Calculated properties

the gas-phase silylation NiCl2 + SiH2Cl2 → Ni(SiHCl2)Cl + HCl by ωB97X-D3(BJ) (remark: an atom bridges the metal and another atom in the product) → interatomic distance R(Ni-Si) of the newly created bond in the first product 2.07 Å, Mayer bond index for the Ni-Si bond formed in the first product 1.06, Hirshfeld charge q(Ni) in the first product 0.04 e